Sr4TiCoO8 [Cmmm], As substituting for O (next to 1 Co), 1 in 16
functional: r²SCAN
energy of substitution: 5.14 eV

Hf5Co2Au [I4/mcm], Ga substituting for Au, 1 in 4
functional: MACE-MPA-0 (machine-learned potential)
energy of substitution: 0.05 eV

BaLaTi2O5 [P4/mmm], K substituting for Ba, 1 in 4
functional: HSE06
energy of substitution: 0.85 eV

Nb₂CSi [P6₃/mmc, hexagonal], hafnium dopant on a niobium site (Hf_Nb), 1 of 16 replaced
functional: PET-OMat-S (machine-learned potential)
energy of substitution: -0.54 eV

YScPd [Pnma, orthorhombic], cobalt dopant on a palladium site (Co_Pd), 1 of 8 replaced
functional: PBEsol
energy of substitution: 1.32 eV

RbCuO2 [C2/c], K substituting for Rb, 1 in 8
functional: r2SCAN+D3(BJ)-ATM
energy of substitution: -0.03 eV

TiRhPdCu [Pmmm, orthorhombic], zirconium dopant on a titanium site (Zr_Ti), 1 of 8 replaced
functional: MACE-MPA-0 (machine-learned potential)
energy of substitution: -0.16 eV

SnPt₂SSe₅ [P3m1, trigonal], phosphorus dopant on a sulfur site (P_S), 1 of 4 replaced
functional: r2SCAN+D3(BJ)-ATM
energy of substitution: 0.79 eV

InGa₄BP₆ [P1, triclinic], lead dopant on a gallium site (Pb_Ga) (site 1 of 4), 1 of 8 replaced
functional: LDA
remark: doubtful: it includes the strain energy of another functional's geometry
energy of substitution: 1.90 eV

Bi₂O₂Te (bismuth oxytelluride) [I4/mmm, tetragonal], beryllium dopant on a bismuth site (Be_Bi), 1 of 10 replaced
functional: SevenNet-0+D3(BJ) (machine-learned potential)
energy of substitution: -0.83 eV

TaMoN [P4/nmm, tetragonal], boron dopant on a nitrogen site (B_N), 1 of 8 replaced
functional: PBEsol
remark: doubtful
energy of substitution: 1.85 eV

MgLaNO [Pmc2₁, orthorhombic], gold dopant on a magnesium site (Au_Mg), 1 of 8 replaced
functional: r²SCAN
energy of substitution: 3.32 eV